In the lab, SrUO3 (Pnma) shows a density of 7.78 g/cm³ (perovskite, from unit-cell volume). When orthorhombic perovskite SrUO3 is calculated with r²SCAN+U, the shear modulus μ is 48.5 GPa, the Young's modulus of elasticity is 129 GPa, the Poisson's ratio (μ) is 0.33, the theoretical density is 7.69 g/cm³, the incompressibility K is 124 GPa and the elastic anisotropy index Aᵁ is 0.19.
We ran DFT-r2SCAN on Rh2NiGe (Fmmm) and found that its width of the energy range where the principal components of Re ε differ in sign is 0.00 eV and its average interband contribution to Im(ε) in the 800–2500 nm range is 43.
When Zr2Mn3Ni (R-3m) is calculated with DFT-r2SCAN, the Zr-4d N(EF) per eV per Zr atom is 0.52, the Mn-3d N(EF) per eV per Mn atom is 0.37 and the Ni-3d N(EF) per eV per Ni atom is 0.33.
When K3Ag2NiBr9 (P21/m) is calculated with r²SCAN+U+rVV10, the DOS(EF) is 0.22 per eV per atom.
We ran DFT-r2SCAN on Ti2VAuN (P4/mmm) and found that its V quadrupolar coupling magnitude is 9.00 MHz, its highest nuclear quadrupole resonance frequency of vanadium is 1.93 MHz, its nitrogen electric field gradient (Vzz) is -0.06 ×10²¹ V/m², its asymmetry parameter η of the N EFG tensor is 0.00, its N quadrupolar coupling magnitude is 0.029 MHz and its highest nuclear quadrupole resonance frequency of nitrogen is 0.022 MHz.
We ran r²SCAN+rVV10 on DyOI (P4/nmm) and found that its ΔEf is -3.08 eV per atom.
We ran r²SCAN+SOC on BaSrBiFeO6 (F-43m) and found that its MAE per unit volume is -1.17 MJ/m³ and its magnetic anisotropy energy (MAE) is -1.0 meV per magnetic atom.
When YAlC (Cmcm) is calculated with r²SCAN+rVV10, the real part ε1 of the complex permittivity for 633 nm light is 7.3 and the imaginary part of the relative permittivity at 633 nm is 13.